| crystal | space group | system | functional | result | measured |
|---|---|---|---|---|---|
| Nowotny phase Mo5Si3C | - | - | time-dependent r2SCAN | main peak position of the TDDFT energy-loss function 23.4 eV | - |
| Al1 Au1 O2 | R-3m, rhombohedral | temperature: 300 | r2SCAN | r2SCAN BTE lattice thermal conductivity along c at 300 K 35.34 W/m·K | - |
| Au1 Sn2 | P-3m1, trigonal | - | r2SCAN+rVV10 | calculated VBM–CBM gap 0.0 eV | Au1 Sn2 (Pbca): band gap = 0 eV (a metal, no gap) |
| monoclinic samarium orthoniobate | - | - | r2SCAN | E_form -3.4 eV/atom | - |
| Al2SiO5 | I41/amd | temperature: 300 | r2SCAN | phonon thermal conductivity κph in the direction where it is highest, from the Boltzmann equation with r2SCAN at 300 K 23.58 W/m·K; κL (avg., isotopically pure, 300 K, r2SCAN-BTE) 18.87 W/m·K; fractional four-phonon contribution to the inverse lifetime of heat-carrying phonons at 300 K from Boltzmann transport theory at the r2SCAN level 6.8 %; phonon mean free path at 50% cumulative lattice thermal conductivity at 300 K (BTE, r2SCAN) 29.1 nm; phononic thermal conductivity κph parallel to the crystallographic a axis at 300 K from the BTE at the r2SCAN level 23.58 W/m·K; lattice thermal conductivity along the b axis at 300 K (BTE, r2SCAN) 23.58 W/m·K | Al2SiO5 (sillimanite, Pnma): thermal conductivity = 9.1 W/(m K) (dense, approximate) |
| Si2O(O2)3 | R-3m | - | r2SCAN | incompressibility 51 GPa | - |
| TiW18O38 | P3 | - | r2SCAN+U | elastic shear modulus 135 GPa; Young's modulus (Y) 340 GPa | - |
| In1 S1 Se2 Zr1 | P-3m1, trigonal | - | r2SCAN+D3 | net magnetization 0.0 μB per atom | - |
| MgIrIn | P42/mmc | - | r2SCAN | E_form -0.4 eV/atom | - |
| TiCdAl38Sb40 | P-4 | - | r2SCAN+rVV10 | net magnetization 0.0 μB per atom | - |
| NbW3 | Pm-3n | - | r2SCAN | elastic shear modulus 90 GPa; Young's modulus (Y) 244 GPa | - |
| titanium(IV) oxide | C2/m, monoclinic | - | r2SCAN | elastic shear modulus 46 GPa; Young's modulus (Y) 120 GPa | TiO2 (rutile, P42/mnm): shear modulus = 112.4 GPa (ultrasonic), Young's modulus = 290 GPa |
| B1 C4 Sc4 | I4/mmm, tetragonal | spin-orbit: if heavy | anisotropic Eliashberg theory in r2SCAN | anisotropic Eliashberg Tc (r2SCAN, with any spin-orbit correction) 0.0 K | - |
| F1 O7 Sn4 | Imm2, orthorhombic | - | r2SCAN | reflectance contrast between polarisations at 633 nm 3 points; avg. imaginary dielectric constant from band-to-band transitions (800–2500 nm) 0.3; volume-normalized absorption cross-section of a small spherical particle in water, averaged over λ = 700–1350 nm 37.6 μm² per μm³; volume-normalized absorption cross-section of a small spherical particle in water, averaged over λ = 400–700 nm 2.5 μm² per μm³ | - |
| CdBe3Te4 | P-4m2 | - | r2SCAN | r2SCAN-calculated ε_inf 7.12 | - |
| dititanium trioxide | P2_1/c, monoclinic | - | r2SCAN+U | maximum local magnetic moment 0.65 Bohr magnetons; saturation magnetic polarisation Js 0.00 T; lowest energy among non-FM spin configurations, referenced to FM -10.9 meV per magnetic atom | - |
| PaAu2Sn | Fm-3m | - | PBEsol | ρ 14.62 g/cm^3; formation energy with respect to competing phases 0 meV/atom; Fermi-level density of states 1.22 per eV per atom | - |
| trititanium pentaoxide | Cmc2_1, orthorhombic | - | r2SCAN+U | net magnetization 0.0 μB per atom | - |
| alpha-plumbous fluoride | - | - | r2SCAN+rVV10 | net magnetization 0.0 μB per atom | - |
| Br3 Nb1 Se1 | P2/c, monoclinic | - | r2SCAN+rVV10 | net magnetization 0.0 μB per atom | - |
| Ba1 Li2 Nb4 O8 | P2_1/m, monoclinic | - | r2SCAN+rVV10 | net magnetization 0.0 μB per atom | - |
| S1 Te8 | C2, monoclinic | - | HSE06 | calculated smallest valence-to-conduction band separation at the same k-point 1.16 eV | - |
| Ge5 Te6 | Cc, monoclinic | (1 0 0) slab | r2SCAN | surface energy 0.2 J/m^2 | - |
| B5 Mo1 Os4 | P-6m2, hexagonal | (20-21) slab | r2SCAN | surface energy 3.1 J/m^2 | - |
| Cr1 Mn2 O6 | P4_2/mnm, tetragonal | - | r2SCAN+U | net magnetization 0.0 μB per atom | - |
| Nb3 P1 | I-4, tetragonal | (3 1 0) slab | r2SCAN | surface energy 2.3 J/m^2 | - |
| B3 V1 | C2/m, monoclinic | spin-orbit: if heavy | linear response in r2SCAN | total EPC strength 0.21 | - |
| C3 Re2 U2 | C2/m, monoclinic | - | r2SCAN | E_form -0.3 eV/atom | - |
| CrNiSb2 | P-3m1 | (02-21) surface | r2SCAN | WF 4.5 eV | - |
| Al2 Mo2 Nb3 Re1 | C2, monoclinic | - | r2SCAN | avg. imaginary dielectric constant from band-to-band transitions (800–2500 nm) 60.3; volume-normalized absorption cross-section of a small spherical particle in water, averaged over λ = 700–1350 nm 3.8 μm² per μm³; volume-normalized absorption cross-section of a small spherical particle in water, averaged over λ = 400–700 nm 9.6 μm² per μm³ | - |
| Be2 Pt1 | Fddd, orthorhombic | - | r2SCAN | mean atomic volume 10 Å³/atom | - |
| Pd4 S1 Sr5 | Immm, orthorhombic | - | r2SCAN | E_form -0.9 eV/atom | - |